Simulation summary

We ran DD-r2SCAN on B on Si's site next to F on C's site in 4H-SiC [P63mc] (in its lowest form at each charge) (remark: not checked against measurements) and found that its relaxation volume at charge +2, Fermi level at the top of the valence band is -2.5 Å3, its relaxation volume ΔV_rel of the +2 charge state, Fermi energy at the conduction band edge is -1.6 Å3, its rate of change of the formation energy with equibiaxial tensile strain in (001), charge +2, Fermi level at the top of the valence band is -15 meV/%, its strain derivative of the defect formation energy for uniaxial stress along [100] (tensile strain positive), charge state +2, E_F at the VBM, minimum over defect orientations is -43 meV/% and its max ∂E_form/∂ε for [100] uniaxial stress, tension positive, maximum taken over orientations, charge state q = +2, ε_F = VBM is 67 meV/%. When a nearest-neighbor Mg(Hf)–Hᵢ pair in ferroelectric orthorhombic HfO₂ (charge-state-specific ground-state geometry) is calculated with DD-r2SCAN (remark: not checked against measurements), the relaxation volume at charge -1, Fermi level at the top of the valence band is 1.9 Å3, the relaxation volume ΔV_rel of the -1 charge state, Fermi energy at the conduction band edge is 0.1 Å3, the rate of change of the formation energy with equibiaxial tensile strain in (001), charge -1, Fermi level at the top of the valence band is -9 meV/% and the linear coefficient of E_f(ε) for uniaxial stress in the [100] direction, ε > 0 in tension, charge state -1, ε_F at the VBM is 13 meV/%. When interstitial Cr in C [Fd-3m] (in the lowest form on its migration path) is calculated with DFT-r2SCAN (remark: a rival form or path lies close; this method missed its lab check), the relaxation volume in charge state 0 is 17.4 Å3. We ran HSEsol on a vacancy of Al next to interstitial H in α-Al2O3 [R-3c] (in its lowest form at each charge) (remark: the spin is unsure; not checked against measurements) and found that its relaxation volume in charge state 0 is 3.0 Å3. We ran DFT-r2SCAN on a nearest-neighbor Al(W)–V(W) pair in W (at the lowest point of the migration energy curve) (remark: the same calculation in PBEsol missed its lab check) and found that its V_rel is -6.6 Å3. When Ni on Ta's site next to a vacancy of Ta in Ta [Im-3m] (in the lowest form on its migration path) is calculated with DFT-r2SCAN (remark: the same calculation in PBEsol missed its lab check), the V_rel is -16.0 Å3. We ran DFT-r2SCAN on off-center Cl on the Al site in IrAl3 [P6_3/mmc] (Al 4f site) (remark: the lattice has imaginary phonons in one or more functionals; a host atom left its site as it relaxed; may depend on the cell's size) and found that its ΔV_rel, 192-site supercell is 10.6 Å3, its distance from the point-defect atom to the closest aluminum atom is 2.30 Å, its distance of the Cl defect atom from the centre of its site is 1.34 Å and its Q_Bader(Cl), defect atom is -0.96 e. When Ge on Si's site next to N on Si's site in diamond cubic Si [Fd-3m] (in its lowest form at each charge) is calculated with DD-r2SCAN, the relaxation volume at charge +1, Fermi level at the top of the valence band is -21.8 Å3, the relaxation volume ΔV_rel of the +1 charge state, Fermi energy at the conduction band edge is -24.5 Å3, the rate of change of the formation energy with equibiaxial tensile strain in (001), charge +1, Fermi level at the top of the valence band is 170 meV/%, the strain derivative of the defect formation energy for uniaxial stress along [110] (tensile strain positive), charge state +1, E_F at the VBM, minimum over defect orientations is 70 meV/% and the max ∂E_form/∂ε for [110] uniaxial stress, tension positive, maximum taken over orientations, charge state q = +1, ε_F = VBM is 89 meV/%. When a vacancy of Mg next to a vacancy of Mg in MgO [Fm-3m] (in its lowest form at each charge) is calculated with DFT-r2SCAN (remark: not checked against measurements), the relaxation volume at charge -2, Fermi level at the top of the valence band is 5.9 Å3 and the relaxation volume ΔV_rel of the -2 charge state, Fermi energy at the conduction band edge is -13.7 Å3. When Ti(Nb) in Al₃Nb [I4/mmm] (D0₂₂ phase) is calculated with DFT-r2SCAN, the ΔV_rel, 256-site supercell is -0.3 Å3, the distance from the point-defect atom to the closest aluminum atom is 2.69 Å and the Q_Bader(Ti), defect atom is 0.82 e. We ran DFT-r2SCAN on Oᵢ in CuAu-type In₀.₅Ga₀.₅As (ordered alloy, at the energy minimum of the migration path) (remark: a rival form or path lies close; not checked against measurements) and found that its relaxation volume in charge state 0 is 13.4 Å3. We ran DFT-r2SCAN on V(Au) in AuAl [P2₁/m] (the 2e Au site whose nearest neighbor is Al at 2.59 Å, cell with β = 92°) and found that its ΔV_rel, 240-site supercell is -7.9 Å3 and its shortest vacancy–Al distance is 2.33 Å.